Calculated properties

| formula | system | functional | remark | result |
|---|---|---|---|---|
| M-phase (P21/c) HfO2 (110) film with 8 layers of metal ions and vacuum on both sides | surface loading of 3 HF for every 38 Å² of each face | r²SCAN on r²SCAN+rVV10 geometries | not checked against measurements; sensitive to the arrangement of H | magnitude of the difference between its faces' vacuum levels 0.00 eV |
| a free-standing (010) film of 6 cation layers cut from polar orthorhombic (Pca21) ZrO2 | polar axis c, with 2 HF taken up on each face per 27 Å² cell | r²SCAN+rVV10 | not checked against measurements; sensitive to the arrangement of H | magnitude of the difference between its faces' vacuum levels 0.15 eV; change in ionisation energy from the bare film (from the bulk band edge, mean of both faces) -0.44 eV |
| isolated slab with 6 metal-atom layers built from bulk ferroelectric Pca21 Hf0.5Zr0.5O2 in the (010) orientation | [001] polar axis, Hf and Zr on alternating atomic planes, HCl adsorbed on both surfaces at 2 per 27 Å² each | r²SCAN on r²SCAN+rVV10 geometries | not checked against measurements; sensitive to the arrangement of H | magnitude of the difference between its faces' vacuum levels 0.01 eV |
| a free-standing (101) film of 4 cation layers cut from anatase (I41/amd) TiO2 | 2×1 cell, with 2 HF taken up on each face per 39 Å² cell | r²SCAN on r²SCAN+rVV10 geometries | not checked against measurements; sensitive to the arrangement of H | magnitude of the difference between its faces' vacuum levels 0.00 eV |
| freestanding 10-cation-layer (010) slab cleaved from bulk C2/m β-Ga2O3 | 7 adsorbed HF per face per 69 Å² surface unit cell, indices based on a 12.2 × 3.0 × 5.8 Å unit cell | LDA on r²SCAN+rVV10 geometries | not checked against measurements; sensitive to the arrangement of H | magnitude of the difference between its faces' vacuum levels 0.00 eV |
| freestanding corundum-type Al2O3 (α phase, R-3c) nanosheet with (0001) faces and a thickness of 8 cation layers | 1 adsorbed H2O per face per 20 Å² surface unit cell, indices based on a 4.8 × 4.8 × 13.0 Å unit cell | r²SCAN on r²SCAN+rVV10 geometries | not checked against measurements; sensitive to the arrangement of H | magnitude of the difference between its faces' vacuum levels 0.01 eV |
| a free-standing (100) film of 8 cation layers cut from rock salt (Fm-3m) MgO | 2×2 cell, with 1 H2O taken up on each face per 35 Å² cell | PBEsol on r²SCAN+rVV10 geometries | not checked against measurements; sensitive to the arrangement of H | magnitude of the difference between its faces' vacuum levels 0.00 eV |
| a free-standing (100) film of 6 cation layers cut from cubic (fluorite, Fm-3m) CeO2 | with 1 NH3 taken up on each face per 29 Å² cell | r²SCAN on r²SCAN+rVV10 geometries | not checked against measurements; sensitive to the arrangement of H | magnitude of the difference between its faces' vacuum levels 0.00 eV |